Simulation summary

r²SCAN+D3(BJ)-ATM gives HfHgN2 (P3m1, #156) a hole conductivity effective mass (directional harmonic mean) of 0.282 m_e.
r2SCAN meta-GGA gives GeSi5 (P-3m1) (+2% uniaxial strain along [0001], other dimensions held) a hole conductivity effective mass (directional harmonic mean) of 0.199 m_e, a strain energy E_s of 4.951 meV/atom and a σ (uniaxial, tension positive) of 3.867 GPa.
r2SCAN meta-GGA gives In2CaSiO6 (Cc, #9) (remark: doubtful) a hole conductivity effective mass (directional harmonic mean) of 2.457 m_e.
SCAN predicts that CaGeSe2O8 (R-3m, #166) (on the lattice of CaGeS2O8) has a hole conductivity effective mass (directional harmonic mean) of 1.681 m_e.
HSE06+D3(BJ) predicts that C2H14F4O5TeZr (P-1, #2) (remark: doubtful) has a hole conductivity effective mass (directional harmonic mean) of 8.398 m_e.
SOGGA gives AlGaO3 (C2/c) a hole conductivity effective mass (directional harmonic mean) of 1.986 m_e.
DFT (PBEsol) predicts that LiTaO3 (Pnma) (remark: doubtful) has a hole conductivity effective mass (directional harmonic mean) of 2.512 m_e.
MS1 gives AgHF2 (P63/mmc, #194) (+0.8% biaxial strain in the (0001) plane) (remark: doubtful) a hole conductivity effective mass (directional harmonic mean) of 5.380 m_e.